## tungsten substituting for nickel at the coincidence interface of NiAl(110) with N-terminated wurtzite-type AlN(000-1), substitutional at the most loosely packed Ni site, 0.93 nm² per solute, 8:11 supercell matching, rotation 12.4°, in-plane strain in AlN of 3.7% and -2.7%
r²SCAN results
remark: not checked against measurements; an idealized interface, with no sites tried inside the AlN
E_seg vs. substitutional solute in bulk NiAl (E_seg < 0: segregation favored): 0.08 eV